First-principles data

vdW-DF gives SrLaAuS3 (Cmcm) (remark: doubtful: it includes the strain energy of another functional's geometry) a heat of formation of -1.8 eV atom⁻¹.
rVV10 gives Sb2N4SeS3 (Cm) a heat of formation of -0.1 eV atom⁻¹.